Calculated properties

Compound & Case & Method & Remark & Result \\
\hline
initially bare C-type (bixbyite) In$_2$O$_3$(111) after HBr adsorption to a surface coverage of 5.1 per square nanometer & 1.78 nm² surface cell & r2SCAN+rVV10 & a rebuilt layer, which a real surface needn't reach & initial-state mean Bader charge of the surface indium atoms that go on to bond 1 added Br 1.90 e; mean QTAIM (Bader) atomic charge of surface In in the modified surface, 1 added Br attached 1.91 e; ⟨d(In–O)⟩ of the intact back bonds before modification for surface In bonded to 1 of the added Br atoms 2.153 Å; post-modification average In–O back-bond distance (unbroken bonds) at surface In sites with 1 added Br 2.183 Å \\
Ru(0001) + 11.9 H/nm² (adsorbed on the bare surface) & 0.76 nm² surface cell & r2SCAN+rVV10 & - & initial-state mean Bader charge of the surface ruthenium atoms that go on to bond 2 added H -0.06 e; mean QTAIM (Bader) atomic charge of surface Ru in the modified surface, 2 added H attached 0.14 e; d$_{bb}$(Ru–Ru), mean over intact back bonds, before modification, surface Ru bonded to 2 added H 2.656 Å; post-modification average Ru–Ru back-bond distance (unbroken bonds) at surface Ru sites with 2 added H 2.662 Å \\
clean TiN(100) surface after uptake of 16.8 Br atoms/nm² & 0.71 nm² surface cell & r2SCAN+rVV10 & a rebuilt layer, which a real surface needn't reach; the slab may be too thin & mean Bader charge before the modification, lifted surface Ti bonded to 4 Br of the added atoms 1.84 e; post-modification mean Bader charge, lifted surface Ti bonded to 4 added Br 1.98 e; Ti–N bond length before modification, averaged over the intact back bonds of raised surface Ti bonded to 4 added Br 2.117 Å; average length of the remaining back bonds to N on the modified surface, for lifted surface Ti binding 4 added Br 1.888 Å \\
InGaZnO$_4$ (amorphous, OH-terminated, rearranged) with F substituted for OH at an areal density of 1.7 nm⁻² & 1.16 nm² surface cell & r2SCAN+rVV10 & one patch of a glass that a learned potential made & initial-state mean Bader charge of the surface indium atoms that go on to bond 1 added F 1.98 e; mean QTAIM (Bader) atomic charge of surface In in the modified surface, 1 added F attached 2.02 e; ⟨d(In–O)⟩ of the intact back bonds before modification for surface In bonded to 1 of the added F atoms 2.209 Å; post-modification average In–O back-bond distance (unbroken bonds) at surface In sites with 1 added F 2.214 Å \\
initially clean amorphous HfO$_2$ after adsorption of 5.0 HCl/nm² & 1.20 nm² surface cell & r2SCAN+rVV10 & a rebuilt layer, which a real surface needn't reach; one patch of a glass that a learned potential made & initial-state mean Bader charge of the surface oxygen atoms that go on to bond 1 added H -1.31 e; mean QTAIM (Bader) atomic charge of surface O in the modified surface, 1 added H attached -1.32 e; ⟨d(O–Hf)⟩ of the intact back bonds before modification for surface O bonded to 1 of the added H atoms 2.116 Å; post-modification average O–Hf back-bond distance (unbroken bonds) at surface O sites with 1 added H 2.294 Å \\
Ni(111) + 1.6 Cl/nm² (adsorbed on the bare surface) & 0.62 nm² surface cell & r2SCAN+rVV10 & - & initial-state mean Bader charge of the surface nickel atoms that go on to bond 1 added Cl -0.04 e; mean QTAIM (Bader) atomic charge of surface Ni in the modified surface, 1 added Cl attached 0.11 e; d$_{bb}$(Ni–Ni), mean over intact back bonds, before modification, surface Ni bonded to 1 added Cl 2.446 Å; post-modification average Ni–Ni back-bond distance (unbroken bonds) at surface Ni sites with 1 added Cl 2.468 Å \\
bare buckled-dimer Ge(100), p(2×2) cell, following HCl adsorption to 4.7 × 10¹⁴ molecules cm⁻² & 1.28 nm² surface cell & r2SCAN+rVV10 & a rebuilt layer, which a real surface needn't reach & initial-state mean Bader charge of the surface germanium atoms that go on to bond 1 added Cl 0.08 e; mean QTAIM (Bader) atomic charge of surface Ge in the modified surface, 1 added Cl attached 0.49 e; d$_{bb}$(Ge–Ge), mean over intact back bonds, before modification, surface Ge bonded to 1 added Cl 2.509 Å; post-modification average Ge–Ge back-bond distance (unbroken bonds) at surface Ge sites with 1 added Cl 2.471 Å \\
Cu(111) + 18.2 O/nm² (adsorbed on the bare surface) & 0.66 nm² surface cell & r2SCAN+rVV10 & a rebuilt layer, which a real surface needn't reach; r2SCAN+rVV10's magnetism here may be an artefact & mean Bader charge before the modification, lifted surface Cu bonded to 2 O of the added atoms -0.03 e; post-modification mean Bader charge, lifted surface Cu bonded to 2 added O 0.67 e; bond length d$_{avg}$ before modification (unbroken backbonds to Cu neighbors, lifted surface Cu coordinated to 2 added O) 2.518 Å; final (post-modification) average length of the surviving Cu–Cu back bonds of a lifted surface Cu that has gained 2 O from the added atoms 2.730 Å \\
Si$_{0.5}$Ge$_{0.5}$(100)-(2×1) bearing one H on each dimer atom, following adsorption of 3.3 HF per square nanometre & 1.23 nm² surface cell & r2SCAN+rVV10 & a rebuilt layer, which a real surface needn't reach; one random arrangement of the alloy & initial-state mean Bader charge of the surface germanium atoms that go on to bond 1 added H 0.09 e; mean QTAIM (Bader) atomic charge of surface Ge in the modified surface, 1 added H attached 0.46 e; mean length of the intact back bonds to Ge, Si before the modification (surface Ge bonded to 1 H of the added atoms) 2.412 Å; mean length of the intact back bonds to Ge, Si after the modification (surface Ge bonded to 1 H of the added atoms) 2.387 Å \\
hydroxylated wurtzite ZnO(0001), with 5.6 bridging OH per nm², after replacing 0.9 OH per nm² by Br & 1.08 nm² cell & r2SCAN+rVV10 & a rebuilt layer, which a real surface needn't reach; the polar slab has an unscreened field & initial-state mean Bader charge of the surface zinc atoms that go on to bond 1 added Br 1.31 e; mean QTAIM (Bader) atomic charge of surface Zn in the modified surface, 1 added Br attached 1.24 e; ⟨d(Zn–O)⟩ of the intact back bonds before modification for surface Zn bonded to 1 of the added Br atoms 1.986 Å; post-modification average Zn–O back-bond distance (unbroken bonds) at surface Zn sites with 1 added Br 1.958 Å \\
restructured a-SiO$_2$ with F after substituting 2 F for each of 2.1 O atoms per nm² & 1.45 nm² surface cell & r2SCAN+rVV10 & one patch of a glass that a learned potential made & initial-state mean Bader charge of the surface silicon atoms that go on to bond 1 added F 3.37 e; mean QTAIM (Bader) atomic charge of surface Si in the modified surface, 1 added F attached 3.38 e; ⟨d(Si–O)⟩ of the intact back bonds before modification for surface Si bonded to 1 of the added F atoms 1.618 Å; post-modification average Si–O back-bond distance (unbroken bonds) at surface Si sites with 1 added F 1.606 Å \\
a rearranged form of amorphous Si3N4 with NH2 and NH, after adsorbing 6.9 HF per nm² & 1.16 nm² cell & r2SCAN+rVV10 & a rebuilt layer, which a real surface needn't reach; one patch of a glass that a learned potential made & mean Bader charge before the modification, lifted surface N bonded to 1 H of the added atoms -1.54 e; post-modification mean Bader charge, lifted surface N bonded to 1 added H -1.23 e \\
bare buckled-dimer Si(100), p(2×2) cell, following HBr adsorption to 5.1 × 10¹⁴ molecules cm⁻² & 1.18 nm² surface cell & r2SCAN+rVV10 & a rebuilt layer, which a real surface needn't reach & initial-state mean Bader charge of the surface silicon atoms that go on to bond 1 added Br -0.02 e; mean QTAIM (Bader) atomic charge of surface Si in the modified surface, 1 added Br attached 0.62 e; d$_{bb}$(Si–Si), mean over intact back bonds, before modification, surface Si bonded to 1 added Br 2.352 Å; post-modification average Si–Si back-bond distance (unbroken bonds) at surface Si sites with 1 added Br 2.380 Å \\
monolayer MoS2, after replacing 2.9 S per nm² by O & 1.40 nm² cell & r2SCAN+rVV10 & - & initial-state mean Bader charge of the surface molybdenum atoms that go on to bond 1 added O 1.33 e; mean QTAIM (Bader) atomic charge of surface Mo in the modified surface, 1 added O attached 1.45 e; ⟨d(Mo–S)⟩ of the intact back bonds before modification for surface Mo bonded to 1 of the added O atoms 2.403 Å; post-modification average Mo–S back-bond distance (unbroken bonds) at surface Mo sites with 1 added O 2.412 Å \\
initially bare rutile TiO2(110), after replacing 7.8 O per nm² by 2 F each & 1.15 nm² cell & r2SCAN+rVV10 & a rebuilt layer, which a real surface needn't reach; sensitive to the slab's thickness & initial-state mean Bader charge of the surface titanium atoms that go on to bond 2 added F 2.33 e; mean QTAIM (Bader) atomic charge of surface Ti in the modified surface, 2 added F attached 2.37 e; ⟨d(Ti–O)⟩ of the intact back bonds before modification for surface Ti bonded to 2 of the added F atoms 1.917 Å; post-modification average Ti–O back-bond distance (unbroken bonds) at surface Ti sites with 2 added F 1.904 Å \\
AlN(10-10), with one NH2 on each top Al and one H on each top N, after replacing 2.2 NH2 per nm² by F & 0.93 nm² cell & r2SCAN+rVV10 & - & initial-state mean Bader charge of the surface aluminum atoms that go on to bond 1 added F 2.51 e; mean QTAIM (Bader) atomic charge of surface Al in the modified surface, 1 added F attached 2.53 e; ⟨d(Al–N)⟩ of the intact back bonds before modification for surface Al bonded to 1 of the added F atoms 1.898 Å; post-modification average Al–N back-bond distance (unbroken bonds) at surface Al sites with 1 added F 1.877 Å \\